formula, system, theory, remark, result
"Mo(110), with half a layer of O in threefold hollows (2×1)", "tricarbonyl(trimethylenemethane)ruthenium adsorbed, 1.12 nm² cell", RPBE//r2SCAN+rVV10, "not checked against measurements; a lower, reacted state exists", "adsorption energy of the intact molecule, negative when bound 1.43 eV"
methyl-functionalized amorphous SiO2 (model of SiOCH) with 2.8 Si-CH3/nm² and 1.4 OH/nm², "reaction Si(NCO)4 → SiC4N4O4(CH3)* (in which the surface's Si-C bond parts, with what it took from the surface in brackets), 1.45 nm² cell", HSE06-D3(BJ)//r2SCAN+rVV10, not checked against measurements; one patch of a glass that a learned potential made; the slab may have a lower form, energy of the adsorbed products relative to the separated reactants -1.28 eV
a-WO3 with 4.1 OH/nm² (W native oxide model), "reaction C6H11* + H2 → C6H12 + H* at a full inhibitor layer of 3-hexyne (bound by hexyne + H* → C6H11*; 2.7 per nm²), 1.46 nm² cell", r2SCAN+rVV10, this method missed its lab check on layers' densities and losses; one patch of a glass that a learned potential made, energy of the adsorbed products relative to the separated reactants -0.40 eV; overall energy change of reaction from isolated reactants to isolated products -0.28 eV; energy cost of desorbing the volatile by-product 0.11 eV
pristine W(110), "reaction Hf(NEtMe)4 → C12H31HfN4* + H* (by C-H scission; Hf(NEtMe)4 = tetrakis(ethylmethylamido)hafnium) at a full inhibitor layer of butanethiol (bound by BuSH → C4H9S* + ½ H2; 6.1 per nm²), 1.48 nm² cell, gas at 10 Pa", transition-state theory on r2SCAN+rVV10, "not checked against measurements; from a constrained structure, not a true saddle; with estimated vibrations", activation energy for reaction out of the adsorbed state from the Arrhenius equation at 250 °C 6.01 eV; log10 of the attempt frequency for reaction from the adsorbed state in s⁻¹ at 250 °C 9.4; log10 of the rate constant from the adsorbed state in s⁻¹ at 250 °C -48.5; decadic logarithm of the reaction probability per incident molecule at 250 °C -64.3
clean TiN(100), "MoCl5 adsorbed on a full inhibitor layer of octylphosphonic acid (bound by OctPO3H2 → PC8H18O3* + ½ H2; 5.0 per nm²), 1.78 nm² cell", r2SCAN+rVV10, "not checked against measurements; the adsorbed precursor is ionized, so this holds only at about one per cell", "adsorption energy of the intact molecule, negative when bound -1.25 eV"
amorphous Al2O3 surface with an OH density of 7.2 nm⁻², "reaction O-[C4H11Si]* + MoO2Cl2 → O-MoOCl2(O[C4H11Si])* at a full inhibitor layer of butylsilane (bound by SiH3(nBu) + H* → SiC4H11* + H2; 2.7 per nm²), less one molecule per cell,, 1.11 nm² cell, gas at 10 Pa", transition-state theory on HSE06-D3(BJ)//r2SCAN+rVV10, not checked against measurements; an unconfirmed saddle; one patch of a glass that a learned potential made; the slab has a lower form; the top may be a constrained point on the way into the layer; with estimated vibrations, log10 of the rate constant from the adsorbed state in s⁻¹ at 400 °C 7.4
OH-terminated hexagonal La2O3(0001) at a coverage of 10.0 OH nm⁻², "reaction Ru(tmm)(CO)3 → RuC7H6O3* (in which the surface's O-H bond parts; Ru(tmm)(CO)3 = tricarbonyl(trimethylenemethane)ruthenium) at a full inhibitor layer of aniline (bound by aniline + OH* → C6H6N* + H2O; 3.3 per nm²), less one molecule per cell,, 1.20 nm² cell, gas at 10 Pa", transition-state theory on ωB97M-V//r2SCAN+rVV10, "not checked against measurements; other bonds change too; the product can fall back, so it assumes a further step that takes 1 s; the slab has a lower form; the surface has many forms, and lower ones may exist; with estimated vibrations", "log10 of net reaction events per site per second at 150 °C, disregarding competing reactions -8.6; log10 of net reaction events per site per second at 250 °C, disregarding competing reactions -9.9; log10 of net reaction events per site per second at 350 °C, disregarding competing reactions -10.7"
"hydroxylated monoclinic ZrO2(-111), with 4.5 bridging OH per nm², carrying the product of O-H* + MoO2(acac)2 → O-MoO2(acac)* + Hacac", "H2 adsorbed, 1.33 nm² cell", ωB97M-V//r2SCAN+rVV10, not checked against measurements, "adsorption energy of the intact molecule, negative when bound -0.20 eV"
"hydroxylated wurtzite ZnO(0001), with 5.6 bridging OH per nm²", "MoOCl4 adsorbed, 1.08 nm² cell", optB88-vdW//r2SCAN+rVV10, "not checked against measurements; a lower, reacted state exists; includes a rearrangement of the surface; the polar slab has an unscreened field", "adsorption energy of the intact molecule, negative when bound -3.34 eV"
H-terminated Si(110) (one H per top-layer Si atom), "reaction Ru(tmm)(CO)3 → Ru(tmm)(CO)2* + CO (Ru(tmm)(CO)3 = tricarbonyl(trimethylenemethane)ruthenium), 1.25 nm² cell", r2SCAN+rVV10, not checked against measurements, energy of the adsorbed products relative to the separated reactants 0.64 eV; overall energy change of reaction from isolated reactants to isolated products 0.77 eV; energy cost of desorbing the volatile by-product 0.13 eV
amorphous Si3N4 surface with 4.3 NH2 nm⁻² and 4.3 NH nm⁻², "reaction [C6H5O]* + Ru(EtCp)2 → EtCp* + [C6H5O]Ru(EtCp) (Ru(EtCp)2 = bis(ethylcyclopentadienyl)ruthenium) at a full inhibitor layer of phenol (bound by phenol → C6H5O* + H*; 1.7 per nm²), less one molecule per cell,, 1.16 nm² cell, gas at 10 Pa", transition-state theory on optB88-vdW//r2SCAN+rVV10, "not checked against measurements; from a constrained structure, not a true saddle; its edge-sharing tetrahedra may be unusually reactive; one patch of a glass that a learned potential made; the slab has a lower form; with estimated vibrations", log10 of the rate constant from the adsorbed state in s⁻¹ at 250 °C -37.8
pristine Ru(0001), "reaction Ru(tmm)(CO)3 → C7H5O3Ru* + H* (by C-H scission; Ru(tmm)(CO)3 = tricarbonyl(trimethylenemethane)ruthenium) at a full inhibitor layer of 1,3-dimethylimidazol-2-ylidene (bound by IMe → C5H7N2* + ½ H2; 3.8 per nm²), less one molecule per cell,, 1.57 nm² cell, gas at 10 Pa", transition-state theory on rev-vdW-DF2//r2SCAN+rVV10, not checked against measurements; assumes that the H is carried off; the top may be a constrained point on the way into the layer; with estimated vibrations, "log10 of net reaction events per site per second at 150 °C, disregarding competing reactions -1.6; log10 of net reaction events per site per second at 250 °C, disregarding competing reactions -1.5; log10 of net reaction events per site per second at 350 °C, disregarding competing reactions -1.5"
pristine Cu(111), "reaction Ru(EtCp)(NC4H4) → C11H12NRu* + H* (by C-H scission; Ru(EtCp)(NC4H4) = (ethylcyclopentadienyl)(pyrrolyl)ruthenium) at a full inhibitor layer of butanethiol (bound by BuSH → C4H9S* + ½ H2; 6.1 per nm²), 1.48 nm² cell, gas at 10 Pa", transition-state theory on rev-vdW-DF2//r2SCAN+rVV10, "not checked against measurements; a surface atom is drawn up, over an unknown barrier; from a constrained structure, not a true saddle; with estimated vibrations", activation energy for reaction out of the adsorbed state from the Arrhenius equation at 250 °C 4.50 eV; log10 of the rate constant from the adsorbed state in s⁻¹ at 250 °C -29.7; decadic logarithm of the reaction probability per incident molecule at 250 °C -45.1
amorphous HfO2 with 6.7 OH per nm², "reaction O-H* + HfCp(OMe)3 → O-Hf(OMe)3* + CpH (HfCp(OMe)3 = (cyclopentadienyl)trimethoxohafnium) at a full inhibitor layer of butanethiol (bound by BuSH + OH* → C4H9S* + H2O; 3.3 per nm²), less one molecule per cell,, 1.19 nm² cell", r2SCAN+rVV10, one patch of a glass that a learned potential made, atoms-in-molecules (AIM) charge of the reacting O atom at the transition state -1.30 e; atoms-in-molecules (AIM) charge of the reacting H atom at the transition state 0.43 e; atoms-in-molecules (AIM) charge of the reacting Hf atom at the transition state 2.62 e; atoms-in-molecules (AIM) charge of the reacting C atom at the transition state -0.19 e
bare CoSi2(111) slab with a Si-Co-Si top trilayer, "tetrakis(dimethylamido)hafnium adsorbed on a full inhibitor layer of (dimethylamino)trimethylsilane (bound by SiMe3(NMe2) → SiC5H14N* + H*; 2.7 per nm²), less one molecule per cell,, 1.10 nm² cell", optB88-vdW//r2SCAN+rVV10, not checked against measurements, "adsorption energy of the intact molecule, negative when bound -1.53 eV"
bare copper (Cu(111)) versus amorphous Si3N4 with F at 4.3 and NH at 4.3 per nm², "initial uptake of methoxo(methyl)bis(methylcyclopentadienyl)hafnium with no inhibitor, precursor at 10 Pa", transition-state theory on r2SCAN+rVV10 (no better than guessing on published processes), "this method missed its lab check on sticking probabilities; first steps on ideal surfaces, not a film's selectivity; one patch of a glass that a learned potential made; the limits are for a further step that takes 1 s or no time; the slab has a lower form; this approach missed its lab check on selectivity; uptake on Cu(111) may be too high", "lower limit of the decadic logarithm of the Cu(111)/fluorinated Si3N4 uptake rate ratio at 150 °C 5.0; lower limit of the decadic logarithm of the Cu(111)/fluorinated Si3N4 uptake rate ratio at 250 °C 3.8; lower limit of the decadic logarithm of the Cu(111)/fluorinated Si3N4 uptake rate ratio at 350 °C 3.3; upper limit of the uptake-rate contrast in decades, Cu(111) over fluorinated Si3N4, at 150 °C 10.2; upper limit of the uptake-rate contrast in decades, Cu(111) over fluorinated Si3N4, at 250 °C 8.9; upper limit of the uptake-rate contrast in decades, Cu(111) over fluorinated Si3N4, at 350 °C 7.6"
bare Co(0001), "reaction Mo(NtBu)2(NMe2)2 → Mo(NtBu)(NMe2)2* + NtBu* (Mo(NtBu)2(NMe2)2 = bis(tert-butylimido)bis(dimethylamido)molybdenum), 1.47 nm² cell, gas at 10 Pa", transition-state theory on r2SCAN+rVV10, this method missed its lab check on sticking probabilities; a higher saddle may lie on the way, "log10 of net reaction events per site per second at 150 °C, disregarding competing reactions 4.2; log10 of net reaction events per site per second at 250 °C, disregarding competing reactions 4.1; log10 of net reaction events per site per second at 350 °C, disregarding competing reactions 4.1; log10 of net reaction events per site per second at 450 °C, disregarding competing reactions 4.0"
"Cu2O(100) with 5.6 bridging OH per nm² (a model of copper's native oxide), carrying the product of Ru(cymene)(chd) → C16H21Ru* + H* (by C-H scission, and then H2O leaves to the gas, taking the surface's OH with it)", "reaction Ru(cymene)(C6H7)* + H2 → Ru(C6H7)(H2)* + cymene (with the co-reactant's H-H bond parted), 1.43 nm² cell", optB88-vdW//r2SCAN+rVV10, "not checked against measurements; a lower path may exist; crowded by its periodic images; from a constrained structure, not a true saddle; the precursor's own reaction is doubtful", activation barrier from the adsorbed state 1.47 eV
"amorphous MoO3 with an OH density of 4.1 nm⁻², as a model of native Mo oxide", "reaction O-H* + Ru(EtCp)2 → O-Ru(EtCp)* + EtCpH (Ru(EtCp)2 = bis(ethylcyclopentadienyl)ruthenium) at a full inhibitor layer of butanethiol (bound by BuSH + OH* → C4H9S* + H2O; 4.1 per nm²), less one molecule per cell,, 1.46 nm² cell", rev-vdW-DF2//r2SCAN+rVV10, not checked against measurements; one patch of a glass that a learned potential made; other bonds change too, overall energy change of reaction from isolated reactants to isolated products 0.27 eV
Si0.5Ge0.5(100)-(2×1):H (1 H per dimer atom), "(tert-butyl)phosphine adsorbed, 1.22 nm² cell", r2SCAN+rVV10, one random arrangement of the alloy, minimum P(molecule)–H(surface) distance 2.96 Å
amorphous Ta2O5 with 4.7 OH per nm², "reaction [C4H10O3P]* + Ru(tmm)(CO)3 → [C4H10O3P]Ru(tmm)(CO)2* + CO (Ru(tmm)(CO)3 = tricarbonyl(trimethylenemethane)ruthenium) at a full inhibitor layer of butylphosphonic acid (bound by BuPO3H2 + OH* → PC4H10O3* + H2O; 4.7 per nm²), 1.27 nm² cell, gas at 10 Pa", transition-state theory on rev-vdW-DF2//r2SCAN+rVV10, "not checked against measurements; a higher saddle may lie on the way; from a constrained structure, not a true saddle; one patch of a glass that a learned potential made; the slab has a lower form; with estimated vibrations", "activation energy for reaction out of the adsorbed state from the Arrhenius equation at 250 °C 2.92 eV; log10 of the rate constant from the adsorbed state in s⁻¹ at 250 °C -15.4; log10 k_r (reverse reaction, k_r in s⁻¹) at 250 °C 10.0; decadic logarithm of the reaction probability per incident molecule at 250 °C -29.8"
pristine Pt(111), "(2,4-dimethylpentadienyl)(ethylcyclopentadienyl)ruthenium adsorbed, 1.07 nm² cell, gas at 10 Pa", transition-state theory on r2SCAN+rVV10, its electronic state is in doubt; the adsorbed molecule has a nearly broken bond, "log10 θ_mol,eq (fractional, non-reactive) at 250 °C 0.0"
bare C54 TiSi2(001) surface, "reaction MoCl5 → MoCl4* + Cl* at a full inhibitor layer of bis(dimethylamino)dimethylsilane (bound by SiMe2(NMe2)2 → SiC4H12N* + C2H6N*; 1.3 per nm²), 1.57 nm² cell, gas at 10 Pa", transition-state theory on rev-vdW-DF2//r2SCAN+rVV10, "not checked against measurements; from a constrained structure, not a true saddle; the inhibitors move aside, over an unknown barrier; the slab has a lower form; with estimated vibrations", "activation energy for reaction out of the adsorbed state from the Arrhenius equation at 400 °C 0.27 eV; log10 of the rate constant from the adsorbed state in s⁻¹ at 400 °C 11.1; log10(r_fwd / s⁻¹) per site at 400 °C, reverse reaction neglected 4.1"
AlN(0001) with three NH2 and one NH3 per four surface Al atoms, "reaction N-H* + MoOCl4 → N-MoOCl3* + HCl, 1.00 nm² cell", HSE06-D3(BJ)//r2SCAN+rVV10, not checked against measurements; the polar slab has an unscreened field, "energy of the separated products relative to the separated reactants, with surface annealing -1.38 eV"